First-principles data

substitutional F on the O site in amorphous In-Zn-O (In:Zn = 1:2), at an O site originally bonded to Zn at 1.96 Å, Zn at 2.03 Å, In at 2.06 Å, In at 2.46 Å | r²SCAN (remark: a learned potential made the glass; not checked against measurements; one site in one model; one of its charges may have a lower form; in a larger cell the conduction band may take its electrons) | (+1/−1) level's depth below the conduction band minimum -1.09 eV
interstitial O in amorphous Ga-Zn oxide (Ga:Zn = 1:1), mean over sites | HISS (remark: a learned potential made the glass; not checked against measurements, and a related check on crystals missed) | (0/−2) level's depth below the conduction band minimum 1.85 eV | (0/−2) level relative to the valence band maximum 2.00 eV
V_O defect in amorphous In-Ga-Zn oxide, In/Ga/Zn = 2/1/1, 171-atom sample no. 2 | HISS (remark: a learned potential made the glass; not checked against measurements) | defect level +2/0 below EC (positive = below the CBM), with each charge state at its minimum-energy site -0.16 eV
interstitial oxygen in amorphous indium gallium zinc oxide (In:Ga:Zn = 3:2:1), at a site where it rests at charge 0 as a peroxide ion, with O bonded to In at 2.28 Å, In at 2.43 Å, In at 2.49 Å, and O bonded to In at 2.14 Å, In at 2.20 Å, In at 2.43 Å | HSE06 (relaxed in HSE06) (remark: a learned potential made the glass; not checked against measurements, and a related check on crystals missed; one site in one model; a lower form of another sort isn't counted) | (0/−1) level's depth below the conduction band minimum 1.07 eV | (−1/−2) level's depth below the conduction band minimum 1.73 eV | (0/−1) level relative to the valence band maximum 1.42 eV | (−1/−2) level relative to the valence band maximum 0.76 eV